Calculated properties

Task: estimate the ωB97M-V/C-PCM//B3LYP-D4 result for the aqueous cleavage of the W-O bond of WO2(OH)-OWO2OH (a cluster model of WO3) by HO2⁻ (keeping its O-O bond) (3 further explicit waters, etchant at 1 mol/L, a path on which the metal first binds the new group) (remark: this method missed its lab check; the change with temperature is unreliable; the metal has fewer neighbors than in many solids, so may react far more easily than its film; the metal may hold too few waters; ωB97M-V's barriers on metals are below measured ones; forms with a further bridge, which can be much lower, were left out).
Answer: log10 of the Eyring rate per bond in s⁻¹ (80 °C, 1 mol/L of etchant) 5.5

Q: What does DLPNO-CCSD(T)/CBS//B3LYP-D4 plus ωB97M-V/SMD solvation give for the aqueous cleavage of the Si-O bond of Si(OH)3-OC(O)CH3 (a cluster model of deposited SiO2) by F⁻ (3 further explicit waters, etchant at 1 mol/L, associative path) (remark: this method missed its lab check; the change with temperature is unreliable)?
A: The log10 of the Eyring rate per bond in s⁻¹ (80 °C, 1 mol/L of etchant) is 6.5.

Task: estimate the PBE0-D3(BJ)/SMD//B3LYP-D4 result for the cleavage of the Al–As bond by H3PO4 in water for the Al(OH)2(H2O)-AsH2 cluster model of AlAs (3 further explicit waters, etchant at 1 mol/L, a path on which the metal first binds the new group) (remark: this method missed its lab check; the change with temperature is unreliable; the metal has fewer neighbors than in many solids, so may react far more easily than its film; the metal may hold too few waters; ωB97M-V's barriers on metals are below measured ones).
Answer: log10 of the Eyring rate per bond in s⁻¹ (80 °C, 1 mol/L of etchant) 6.9 and log10 of the Eyring rate per bond in s⁻¹ (160 °C, 1 mol/L of etchant) 7.8

Q: What does ωB97M-V/C-PCM//B3LYP-D4 give for NH3-assisted hydrolysis of the Si–N bond in the SiCN cluster model Si(CH3)(NH2)2-NHSiH3 in aqueous solution (3 further explicit waters, etchant at 1 mol/L, associative path) (remark: this method missed its lab check; the change with temperature is unreliable; ωB97M-V's Si-N barriers are far below those from measured etch rates)?
A: The log10 of the Eyring rate per bond in s⁻¹ (80 °C, 1 mol/L of etchant) is -1.8.

Q: What does ωB97M-V/C-PCM//B3LYP-D4 give for the aqueous oxidation of the Si-P bond of Si(OH)3-PH2 (a cluster model of phosphorus-doped silicon) by peracetic acid (3 further explicit waters, etchant at 1 mol/L, multistep oxidation) (remark: this method missed its lab check; the change with temperature is unreliable; B3LYP-D4 and ωB97M-V disagree, so the saddle may be misplaced)?
A: The log10 of the Eyring rate per bond in s⁻¹ (80 °C, 1 mol/L of etchant) is -1.9.

Q: What does r²SCAN-D4/SMD//B3LYP-D4 give for the HO2⁻-mediated cleavage of the Si-N bond of the silicon nitride cluster model Si(NH2)F2-NHSiH3 in water, the O-O bond of HO2⁻ staying intact (3 further explicit waters, etchant at 1 mol/L, associative path) (remark: this method missed its lab check; the change with temperature is unreliable; ωB97M-V's Si-N barriers are far below those from measured etch rates)?
A: The log10 of the Eyring rate per bond in s⁻¹ (80 °C, 1 mol/L of etchant) is 7.4.

Task: estimate the ωB97M-V/C-PCM//B3LYP-D4 result for the aqueous cleavage of the Al-N bond of AlCl2(H2O)-NH2 (a cluster model of AlN) by HF (3 further explicit waters, etchant at 1 mol/L, a path on which the metal first binds the new group) (remark: this method missed its lab check; the change with temperature is unreliable; the metal has fewer neighbors than in many solids, so may react far more easily than its film; the metal may hold too few waters; ωB97M-V's barriers on metals are below measured ones).
Answer: log10 of the Eyring rate per bond in s⁻¹ (80 °C, 1 mol/L of etchant) 3.8

Q: What does PBE0-D3(BJ)/SMD//B3LYP-D4 give for the aqueous cleavage of the Ga-O bond of Ga(OH)2(H2O)-OSi(OH)3 (a cluster model of a silicate of Ga) by HF (3 further explicit waters, etchant at 1 mol/L, a path on which the metal first binds the new group) (remark: this method missed its lab check; the change with temperature is unreliable; the metal has fewer neighbors than in many solids, so may react far more easily than its film; the metal may hold too few waters; ωB97M-V's barriers on metals are below measured ones; forms with a further bridge, which can be much lower, were left out)?
A: The log10 of the Eyring rate per bond in s⁻¹ (80 °C, 1 mol/L of etchant) is 7.4.

Q: What does r²SCAN-D4/SMD//B3LYP-D4 give for the aqueous cleavage of the Sc-N bond of ScF2(H2O)-NHSc(OH)2(H2O) (a cluster model of ScN) by OH⁻ (3 further explicit waters, etchant at 1 mol/L, hydrolysis) (remark: this method missed its lab check; the change with temperature is unreliable; the metal has fewer neighbors than in many solids, so may react far more easily than its film; the metal may hold too few waters; ωB97M-V's barriers on metals are below measured ones; forms with a further bridge, which can be much lower, were left out)?
A: The log10 of the Eyring rate per bond in s⁻¹ (80 °C, 1 mol/L of etchant) is 6.5.

Task: estimate the LC-ωPBE-D3(BJ)/SMD//B3LYP-D4 result for the aqueous cleavage of the Ge-Si bond of GeH2(OH)-SiH3 (a cluster model of SiGe) by NH2O⁻ (3 further explicit waters, etchant at 1 mol/L, associative path) (remark: this method missed its lab check; the change with temperature is unreliable; ωB97M-V's barriers for Ge and SiGe are far above those from measured etch rates).
Answer: log10 of the Eyring rate per bond in s⁻¹ (80 °C, 1 mol/L of etchant) -2.9

Task: estimate the ωB97M-V/C-PCM//B3LYP-D4 result for Si–N bond scission by NH4⁺/HF2⁻ in water for the Si(NHSiH3)(NH2)2-NHSiH3 cluster model of silicon nitride (3 further explicit waters, etchant at 1 mol/L, its parts already together, associative path) (remark: this method missed its lab check; the change with temperature is unreliable; probably overstates the barrier, as another protonated group would leave first; ωB97M-V's Si-N barriers are far below those from measured etch rates).
Answer: log10 of the Eyring rate per bond in s⁻¹ (80 °C, 1 mol/L of preassociated etchant) 5.6

Task: estimate the ωB97M-V/C-PCM//B3LYP-D4 result for H3O⁺-assisted hydrolysis of Al(OH)F(H2O)–NHAl(OH)2(H2O) (a cluster mimicking AlN) at the Al–N bond in water (3 further explicit waters, etchant at 1 mol/L, hydrolysis) (remark: this method missed its lab check; the change with temperature is unreliable; the metal has fewer neighbors than in many solids, so may react far more easily than its film; the metal may hold too few waters; ωB97M-V's barriers on metals are below measured ones; forms with a further bridge, which can be much lower, were left out).
Answer: log10 of the Eyring rate per bond in s⁻¹ (80 °C, 1 mol/L of etchant) 0.8 and log10 of the Eyring rate per bond in s⁻¹ (160 °C, 1 mol/L of etchant) 2.9

Task: estimate the ωB97M-V/C-PCM//B3LYP-D4 result for Si–Si bond scission by HF2⁻ in water for the silicon model cluster Si(SiH3)F2–SiH3 (1 further explicit water, etchant at 1 mol/L, associative path) (remark: this method missed its lab check; the change with temperature is unreliable; with so few waters the barrier may be far off).
Answer: log10 of the Eyring rate per bond in s⁻¹ (80 °C, 1 mol/L of etchant) 4.2

Task: estimate the r²SCAN-D4/SMD//B3LYP-D4 result for the wet chemical oxidation of the Si-Ge bond in SiGe (cluster model Si(OH)2F-GeH3) by aqueous H2O2 (3 further explicit waters, etchant at 1 mol/L, multistep oxidation) (remark: this method missed its lab check; the change with temperature is unreliable; ωB97M-V's barriers for Ge and SiGe are far above those from measured etch rates).
Answer: log10 of the Eyring rate per bond in s⁻¹ (80 °C, 1 mol/L of etchant) 5.2

Q: What does ωB97M-V/C-PCM//B3LYP-D4 give for aqueous hydrolysis of the silicon–nitrogen bond by H2O in silicon nitride modeled as the SiF3-N(SiH3)2 cluster (no further explicit waters, etchant at 1 mol/L, associative path) (remark: this method missed its lab check; the change with temperature is unreliable; ωB97M-V's Si-N barriers are far below those from measured etch rates)?
A: The log10 of the Eyring rate per bond in s⁻¹ (80 °C, in pure water) is -5.0 and the log10 of the Eyring rate per bond in s⁻¹ (160 °C, in pure water) is -2.6.

Q: What does LC-ωPBE-D3(BJ)/SMD//B3LYP-D4 give for the aqueous cleavage of the Ge-O bond of Ge(OH)3-OH by F⁻ (3 further explicit waters, etchant at 1 mol/L, associative path) (remark: this method missed its lab check)?
A: The log10 of the Eyring rate per bond in s⁻¹ (25 °C, 1 mol/L of etchant) is -0.9.

Q: What does ωB97M-V/C-PCM//B3LYP-D4 give for the attack of aqueous F⁻, accompanied by NH4⁺, on SiGe (modeled by the Ge(SiH3)3-SiH3 cluster) with rupture of the Ge–Si bond (3 further explicit waters, etchant at 1 mol/L, its parts already together, direct path with no adduct) (remark: this method missed its lab check; the change with temperature is unreliable; a lower path may exist; ωB97M-V's barriers for Ge and SiGe are far above those from measured etch rates)?
A: The log10 of the Eyring rate per bond in s⁻¹ (80 °C, 1 mol/L of preassociated etchant) is -17.5.

Q: What does PBE0-D3(BJ)/SMD//B3LYP-D4 give for the Ge–Ge bond-breaking reaction between water and Ge(GeH3)3-GeH3 (a cluster representing germanium) under aqueous conditions with NH3 as the assisting species (3 further explicit waters, etchant at 1 mol/L, direct path with no adduct) (remark: this method missed its lab check; the change with temperature is unreliable; ωB97M-V's barriers for Ge and SiGe are far above those from measured etch rates)?
A: The log10 of the Eyring rate per bond in s⁻¹ (80 °C, 1 mol/L of etchant) is -9.5.

Task: estimate the PBE0-D3(BJ)/SMD//B3LYP-D4 result for the aqueous cleavage of the Si-O bond of Si(OH)3-OC2H5 (a cluster model of deposited SiO2) by H3PO4 (3 further explicit waters, etchant at 1 mol/L, associative path) (remark: this method missed its lab check; the change with temperature is unreliable).
Answer: log10 of the Eyring rate per bond in s⁻¹ (80 °C, 1 mol/L of etchant) 2.7 and log10 of the Eyring rate per bond in s⁻¹ (160 °C, 1 mol/L of etchant) 2.4

Q: What does ωB97M-V/C-PCM//B3LYP-D4 give for the aqueous oxidation of the Si-Si bond of SiHF2-SiH3 (a cluster model of silicon) by H2SO5 (3 further explicit waters, etchant at 1 mol/L, its parts already together, multistep oxidation) (remark: this method missed its lab check; the change with temperature is unreliable)?
A: The log10 of the Eyring rate per bond in s⁻¹ (80 °C, 1 mol/L of preassociated etchant) is -1.9 and the log10 of the Eyring rate per bond in s⁻¹ (130 °C, 1 mol/L of preassociated etchant) is -1.2.

Task: estimate the LC-ωPBE-D3(BJ)/SMD//B3LYP-D4 result for the aqueous cleavage of the Si-O bond of Si(C(CH3)3)(CH3)2-OSiH3 (a cluster model of a silylated oxide or low-k film) by water (helped by H3PO4) (3 further explicit waters, etchant at 1 mol/L, direct path with no adduct) (remark: this method missed its lab check; the change with temperature is unreliable).
Answer: log10 of the Eyring rate per bond in s⁻¹ (80 °C, 1 mol/L of etchant) -7.2 and log10 of the Eyring rate per bond in s⁻¹ (160 °C, 1 mol/L of etchant) -5.4

Q: What does PBE0-D3(BJ)/SMD//B3LYP-D4 give for the aqueous cleavage of the Si-Br bond of Si(SiH3)3-Br (a cluster model of silicon after a halogen's etch) by HF (1 further explicit water, etchant at 1 mol/L, associative path) (remark: this method missed its lab check; the change with temperature is unreliable)?
A: The log10 of the Eyring rate per bond in s⁻¹ (80 °C, 1 mol/L of etchant) is 5.5.

Q: What does DLPNO-CCSD(T)/CBS//B3LYP-D4 plus ωB97M-V/SMD solvation give for the Si–Si bond of the Si cluster SiH2(SiH3)–SiH3 oxidized by aqueous H2O2 in the presence of H3O⁺ (3 further explicit waters, etchant at 1 mol/L, its parts already together, one-step oxidation) (remark: this method missed its lab check; the change with temperature is unreliable; another saddle is lower in this method)?
A: The log10 of the Eyring rate per bond in s⁻¹ (80 °C, 1 mol/L of preassociated etchant) is -8.1.

Task: estimate the PBE0-D3(BJ)/SMD//B3LYP-D4 result for the aqueous oxidation of the Si-Si bond of Si(OH)-Si at a corner of a ten-atom cage cut from silicon and capped with H, as on a (111) face (a cluster model of silicon) by H2O2 with HCl (3 further explicit waters, etchant at 1 mol/L, its parts already together, multistep oxidation) (remark: this method missed its lab check; the change with temperature is unreliable).
Answer: log10 of the Eyring rate per bond in s⁻¹ (80 °C, 1 mol/L of preassociated etchant) -4.0

Task: estimate the PBE0-D3(BJ)/SMD//B3LYP-D4 result for the aqueous cleavage of the Si-H bond of SiH-H on an edge of a ten-atom cage cut from silicon and capped with H, as on a (100) face (a cluster model of silicon) by water (helped by NH3) (3 further explicit waters, etchant at 1 mol/L, associative path) (remark: this method missed its lab check; the change with temperature is unreliable).
Answer: log10 of the Eyring rate per bond in s⁻¹ (80 °C, 1 mol/L of etchant) -0.9

Q: What does PBE0-D3(BJ)/SMD//B3LYP-D4 give for H3PO4-assisted hydrolysis of the Ge–Si bond in the SiGe cluster model Ge(OH)3-SiH3 in aqueous solution (3 further explicit waters, etchant at 1 mol/L, direct path with no adduct) (remark: this method missed its lab check; the change with temperature is unreliable; ωB97M-V's barriers for Ge and SiGe are far above those from measured etch rates)?
A: The log10 of the Eyring rate per bond in s⁻¹ (80 °C, 1 mol/L of etchant) is -14.2 and the log10 of the Eyring rate per bond in s⁻¹ (160 °C, 1 mol/L of etchant) is -11.0.

Task: estimate the r²SCAN-D4/SMD//B3LYP-D4 result for the aqueous cleavage of the Si-N bond of Si(OSiH3)(NH2)2-NHSiH3 (a cluster model of silicon oxynitride) by HO2⁻ (keeping its O-O bond) (3 further explicit waters, etchant at 1 mol/L, associative path) (remark: this method missed its lab check; the change with temperature is unreliable; ωB97M-V's Si-N barriers are far below those from measured etch rates).
Answer: log10 of the Eyring rate per bond in s⁻¹ (80 °C, 1 mol/L of etchant) 5.5

Q: What does PBE0-D3(BJ)/SMD//B3LYP-D4 give for neutral aqueous hydrolysis of MoO2(OH)–OMoO2OH (a cluster mimicking MoO3) at the Mo–O bond (1 further explicit water, in pure water, hydrolysis) (remark: this method missed its lab check; the change with temperature is unreliable; the metal has fewer neighbors than in many solids, so may react far more easily than its film; the metal may hold too few waters; ωB97M-V's barriers on metals are below measured ones; forms with a further bridge, which can be much lower, were left out)?
A: The log10 of the Eyring rate per bond in s⁻¹ (80 °C, in pure water) is 7.1 and the log10 of the Eyring rate per bond in s⁻¹ (160 °C, in pure water) is 6.6.

Q: What does ωB97M-V/C-PCM//B3LYP-D4 give for the aqueous cleavage of the Si-O bond of Si(OH)3-OH by H3PO4 with H3O⁺ (3 further explicit waters, etchant at 1 mol/L, its parts already together, associative path) (remark: this method missed its lab check; the change with temperature is unreliable)?
A: The log10 of the Eyring rate per bond in s⁻¹ (80 °C, 1 mol/L of preassociated etchant) is 2.2 and the log10 of the Eyring rate per bond in s⁻¹ (160 °C, 1 mol/L of preassociated etchant) is 2.2.

Task: estimate the r²SCAN-D4/SMD//B3LYP-D4 result for the aqueous cleavage of the Si-N bond of SiCl(OH)2-NHSiH3 (a cluster model of nitride with leftover Cl) by HF with HCl (3 further explicit waters, etchant at 1 mol/L, its parts already together, associative path) (remark: this method missed its lab check; the change with temperature is unreliable; ωB97M-V's Si-N barriers are far below those from measured etch rates).
Answer: log10 of the Eyring rate per bond in s⁻¹ (80 °C, 1 mol/L of preassociated etchant) 5.1

Task: estimate the LC-ωPBE-D3(BJ)/SMD//B3LYP-D4 result for the aqueous cleavage of the Si-N bond of Si(NH2)3-NH2 (a cluster model of silicon nitride) by OH⁻ (6 further explicit waters, etchant at 1 mol/L, associative path) (remark: this method missed its lab check; the change with temperature is unreliable; ωB97M-V's Si-N barriers are far below those from measured etch rates).
Answer: log10 of the Eyring rate per bond in s⁻¹ (80 °C, 1 mol/L of etchant) 3.7

Task: estimate the LC-ωPBE-D3(BJ)/SMD//B3LYP-D4 result for the aqueous cleavage of the Si-H bond of SiH2(NH2)-H (a cluster model of hydrogen-rich nitride or polysilazane) by water (3 further explicit waters, in pure water, associative path) (remark: this method missed its lab check; the change with temperature is unreliable; probably overstates the barrier, as another protonated group would leave first).
Answer: log10 of the Eyring rate per bond in s⁻¹ (80 °C, in pure water) -2.1 and log10 of the Eyring rate per bond in s⁻¹ (160 °C, in pure water) 0.0